[HSE06+D3] tetragonal GeBr₄ (germanium tetrabromide) (#121), at 6 GPa: length of lattice vector a = 5.069 angstrom, length of lattice vector c = 10.13 angstrom, mass density = 5.002 g cm⁻³, mean nearest-neighbour distance = 2.254 angstrom
[DFT (PBEsol)] Cd5ZnS4TeSe (Pm): heat of formation = -0.6 eV per atom
[DFT-LDA] Bi2STe2 (P2/m): heat of formation = -0.3 eV per atom
[rVV10] triclinic C₂H₁₄F₄O₅SZr (#2) (remark: doubtful): electron band mass = 7.40 m_0